gas-phase dissociative ionization e⁻ + NiPr2 → NiPr⁺ (rearranged) + iPr + 2 e⁻, parent molecule: diisopropylaminyl radical; PBE0-D3(BJ)//ωB97X-D3(BJ) (remark: not checked against measurements); thermochemical threshold E_th(0 K) 9.32 eV
gas-phase reaction VCl → V + Cl; a collision-limit estimate on ωB97M-V//PBE0-D3(BJ) (remark: not checked against measurements; a ground state's spin is unsure); log₁₀ of the upper-bound high-pressure-limit rate coefficient in s⁻¹ at 200 °C -31.4; log₁₀ of the upper-bound high-pressure-limit rate coefficient in s⁻¹ at 300 °C -23.4; log₁₀ of the upper-bound high-pressure-limit rate coefficient in s⁻¹ at 400 °C -17.7
1,3-dimethylimidazol-2-ylidene adsorbed on amorphous SiO2 with 2.1 OSiMe3 and 2.1 OH per nm², coverage 0.69 per nm², reacted: C5H9N2 (with H from the surface, unbound); rev-vdW-DF2//r2SCAN+rVV10 (remark: not checked against measurements; one small patch, and a learned potential made the glass; the surface is metastable, as it has a lower form; other products may be lower); adsorption energy of the reacted state relative to the gas-phase molecule (negative if exothermic) -1.60 eV
O vacancy occupied by a single H atom in a-InGaZnO4, mean over 7 sites with 1 In + 1 Ga + 1 Zn around the site; HSE06 (remark: a learned potential made the glass; not checked against measurements; the RPA puts such levels lower in energy; leaves out sites that trap nothing; some of its traps are shallow in r2SCAN, and may ionise in a larger cell); trap depth E_c − E_t (1+/1−) -0.75 eV
gaseous CHCl2I, name: dichloroiodomethane; ωB97M-V//ωB97X-D3(BJ) (remark: not checked against measurements; spin-contaminated; not a one-electron transition, so may not be a spectrum's first strong band); vertical detachment energy of the anion (weakly bound fragments) 3.36 eV
β-Ga2O3, sulfur-for-oxygen substitution (S_O), 1×10²⁰ cm⁻³ neutral defects on three-coordinate oxygen sites bonded to two octahedral gallium atoms; PBEsol (partly with r2SCAN force constants) + T-matrix and Boltzmann transport (remark: the same calculation in r2SCAN missed its lab check; the longest shear waves are probably too slow); average rate of phonon scattering by defects at 1 THz from bond-stiffness changes alone 0.074 ns⁻¹
bare W(110) slab, N atom (in C8H23N4Ti; bonded to 2 C and Ti, and to W of the surface; one of 3 alike) of reacted Ti(NMe2)4 (split into C8H23N4Ti (on W) and H (on W)), at a coverage of 0.88/nm²; PBEsol ΔSCF on r2SCAN+rVV10 geometries (remark: not checked against measurements; other products may be lower); N 1s core-electron binding energy shift (ΔCEBE) referenced to N attached to 2 C and one Ti in gaseous Ti(N(CH3)2)4 after addition of the work function of the surface without adsorbates 0.92 eV
diamond cubic Si in Fd-3m, hydrogen interstitial (H_i), total magnetization (μB): 1 for q = 0, 0 for q = -1, metastable minimum for q = 0; r2SCAN + one-dimensional multiphonon theory with HSE06 coupling (remark: one charge is never the lowest (negative U); other routes probably dominate; such values missed their lab check badly, and real capture can be far faster); direct multiphonon-emission cross section for conduction-band electron capture at 300 K, q = 0 1.7e-17 cm²
W in place of Hf at the 180° domain wall on (010) in polar orthorhombic (Pca21) HfO2, with the tetragonal pattern reversed and the polar layers in register, which is locally Pbca, charge +2, defect at (0, 0, 0) of the non-polar parent's cell, one defect per 53 Å² of wall, wall moving with oxygen crossing the cation plane; r2SCAN+rVV10 (remark: not checked against measurements); domain-wall motion barrier without the defect, for the same wall area 0.826 eV
product complex of the vapor-phase ligand redistribution In(CH3)3 + SiH2Cl2 → In(CH3)2Cl + SiH2ClCH3, 2S+1 = 1; ωB97M-V//ωB97X-D3(BJ) (remark: not checked against measurements); enthalpy minus the summed enthalpies of the isolated reactants, all at 298 K -111.3 kJ mol⁻¹
hexagonal InN, fluorine-for-nitrogen substitution (F_N); r2SCAN with HSE06 band edges + a hydrogenic model with r2SCAN's band mass (remark: an unsure finite-size correction; this method missed its lab check); trap level E_t − E_v (2+/1+) 0.66 eV; trap depth E_c − E_t (2+/1+) 0.02 eV; trap level E_t − E_v (1+/0) 0.67 eV; trap depth E_c − E_t (1+/0) 0.01 eV
NiAl in Pm-3m, rhodium-for-aluminum substitution (Rh_Al), rich limits from the elemental reference phases or the onset of spontaneous vacancy formation, neglecting secondary compound phases; optB86b-vdW on r2SCAN geometries (remark: not checked against measurements); solution energy of Rh under Ni-rich conditions, relative to bulk Rh -0.14 eV; solution energy of Rh under Al-rich conditions, relative to bulk Rh 0.92 eV
one Y atom on a perfect, vacancy-free 1T-TiS2 ML sheet (freestanding); r2SCAN+rVV10 (remark: this method missed its lab check); E_bind at the most favourable binding site, free-atom reference, positive when bound 6.55 eV; energy at the penetration transition state, referenced to the free atom -3.17 eV; most favorable site energy measured from bulk yttrium -2.22 eV; relative energy of the pass-through transition state (zero: Y atom in its bulk) 1.17 eV
peroxide state of self-trapped holes (charge +2) in amorphous Ga-Zn oxide with cation ratio Ga:Zn = 1:1, within a few Å of an O site at E_V, initial d(O–Zn) = 1.89, 1.90, 1.91 Å; HISS (remark: a learned potential made the glass; not checked against measurements, and a related check on crystals missed; one site in one model); trap depth E_c − E_t (2+/0) 2.86 eV; trap level E_t − E_v (2+/0) 0.90 eV
Ge(100)-(2×1) surface made up of H–Ge–Ge–OH dimers with all OH groups on one side of the row, band of the Hf-O stretch of O bonded to Ge and Hf (mixed with the Ge-O stretch of O bonded to Ge and Hf; one mode per cell) at the reacting site after the step O-H* + HfCl4 → O-HfCl3* + HCl, 1.3 nm² per periodic cell; PBEsol (remark: the product may have lower forms); harmonic frequency ω 776 cm⁻¹
C in Fd-3m, vacancy of C next to interstitial H, charge 0, spin 3/2, about C3v symmetry; DD-PBE0 on HSE06 geometries (remark: a state with opposed spins is lower; not HSE06's ground state); net unpaired spin on all carbon atoms combined 2.81 electrons; net unpaired spin on all hydrogen atoms combined 0.19 electrons
aqueous conversion of [TeO2(OH)(H2O)]⁻ (seesaw, singlet) to [Te(OH)5]⁻ (square pyramidal, singlet), water in the balanced reaction taken as liquid; ωB97M-V/SMD//B3LYP-D4 with 12 explicit outer waters and a learned potential's vibrations (remark: not checked against measurements; unsure by about 10 kJ/mol); change in standard Gibbs free energy at 25 °C 43.0 kJ mol⁻¹
reaction [Cu(OH)3(H2O)]⁻(aq) ⇌ [Cu(OH)4]²⁻(aq) + H⁺(aq); PBE0-D3(BJ)/SMD//B3LYP-D4 with no outer waters and a literature proton hydration energy (remark: the same calculation in ωB97M-V/SMD missed its lab check; the method's mean absolute error on like measurements is 4.1 log units); −log K_a at 25 °C 18.1
Ir(111) (clean surface), reaction Ru(tmm)(CO)3 → Ru(tmm)(CO)2* + CO* (Ru(tmm)(CO)3 = tricarbonyl(trimethylenemethane)ruthenium), in-plane cell area 1.02 nm²; rev-vdW-DF2//r2SCAN+rVV10 (remark: not checked against measurements); annealed-surface reaction energy, separated reactants to adsorbed products -3.61 eV
SnS-type monolayer SnS, at -2% strain along the zigzag axis with the other axis held, uniform polarization reversal at fixed lattice; r2SCAN+rVV10 (remark: not checked against measurements); FE switching barrier height 95.15 meV per 4-atom cell
an isolated pair of neutral Ga and Re atoms, lowest electronic state found, head-on collision, by centre-of-mass energy; scalar-relativistic LDA (remark: not checked against measurements); minimum internuclear distance at a collision energy of 300 eV 0.881 Å; minimum internuclear distance at a collision energy of 1000 eV 0.660 Å; minimum internuclear distance at a collision energy of 3000 eV 0.4867 Å
Al3Ti in I4/mmm, interstitial C, D022 structure; RPBE + defect scattering theory (remark: not checked against measurements); direction-averaged residual resistivity per atomic percent in the dilute limit 4.89 μΩ cm per at.%
the reaction CH3OH* → CH3O* + H* on Co(0001); RPBE//rev-vdW-DF2 (remark: not checked against measurements); energy of reaction with all species adsorbed separately -0.53 eV
MoO(OH)N* → MoON* + OH* on the Mo/N-terminated β-Mo2N(001) surface; r2SCAN+rVV10//rev-vdW-DF2 (remark: this method puts whole depositions too far uphill); energy of reaction with all species adsorbed separately 0.73 eV
β-Si3N4(0001) (NH2: 6.0 nm⁻², NH: 6.0 nm⁻²), etch step (*N)2(*NH)SiH + HF(g) + H2O(g) → (*N)2SiHF···*NH2 + H2O(g) (HF adding across the Si-N back bond (to *NH), with H2O as the proton's relay), A_cell = 1.50 nm²; HSE06-D3(BJ)//r2SCAN+rVV10 with a ωB97M-V cluster correction (remark: r2SCAN+rVV10 missed its lab check on barriers); forward barrier from the adsorbed state 1.01 eV; saddle-point energy relative to the separated-reactant asymptote -0.05 eV; E_a,rev (from adsorbed products) 0.56 eV; overall E_a (max. rise from any state to a later one, incl. desorption) 1.05 eV
a-InGaZnO (In:Ga:Zn = 5:1:6), In atom (neighbours O at 2.05, 2.08 and 2.10 Å; H at 2.24 Å; nearest metal In at 2.97 Å; 2.11 Å from the defect) at an O vacancy holding one H (charge 0; as H on metal; the missing O was bonded to 2 In and 2 Zn; nearest metals Zn at 1.9 Å, Zn at 2.1 Å, In at 2.1 Å, In at 2.3 Å and In at 3.7 Å); r2SCAN (remark: a learned potential made the glass; this form is never the stable one in HSE06); local s spin magnetization inside the PAW sphere 0.037 electrons; p component of the local spin magnetization in the PAW sphere 0.051 electrons; spin-up minus spin-down d occupation in the atom's PAW sphere 0.007 electrons
a single Rh adatom at a B step (with a triangular microfacet), with Si in every second site of its edge, of Rh(111); PBEsol (remark: the added element's arrangement is assumed); E(step foot) − E(terrace) -1.240 eV
Ge–H bond scission by HF2⁻(aq) in the GeH(GeH3)2-H cluster model of germanium, 2 additional explicit water molecules, 1 M etchant, direct pathway without adduct formation; ωB97M-V/SMD//B3LYP-D4 (remark: this method missed its lab check; the change with temperature is unreliable; ωB97M-V's barriers for Ge and SiGe are far above those from measured etch rates); maximum Gibbs energy rise from the reactants or any minimum to a later transition state at 80 °C 141.2 kJ mol⁻¹; per-bond log10 TST rate (rate in s⁻¹) for 1 M etchant at T = 80 °C -8.0
Ru on Cu(100)-supported pseudomorphic bilayer Ni (one adatom); RPBE (remark: not checked against measurements; the added element's arrangement is assumed); lowest hopping diffusion barrier 0.817 eV; adatom–substrate atom exchange barrier 0.637 eV
a-HfO2 (6.7 OH/nm²), Cl atom (bonded to Hf; accepting an H bond from O; one of 3 alike) of intact adsorbed HfCl4, at a coverage of 0.84/nm²; r2SCAN+rVV10 (remark: one small patch, and a learned potential made the glass); interatomic distance between bonded Cl and Hf atoms 2.42 Å; H···A distance as acceptor A in O–H···A 2.24 Å; z − z(top heavy atom of the adsorbate-free surface) 0.6 Å
V3Zn2N in P4_132, DFT-r2SCAN optimised crystal structure; HSE06 (remark: this method found a gap on its coarse mesh, which may be false); ballistic conductance per unit area across the (001) plane 0.144 ×10¹⁵ S/m²; ballistic conductance per unit area across the (110) plane 0.140 ×10¹⁵ S/m²; ballistic conductance per unit area across the (111) plane 0.141 ×10¹⁵ S/m²
anatase-type TiO2 with Te occupying 1 of the Ti sites in 8 formula units, space group P-42m, zero stress, ideal anatase axes with a ≤ b; LDA (remark: the same calculation in r2SCAN+rVV10 missed its lab check; functionals disagree on whether it's polar); soft-mode frequency along the a axis 105 cm⁻¹; soft TO mode frequency for E ∥ b 105 cm⁻¹; soft-mode frequency along the c axis 99 cm⁻¹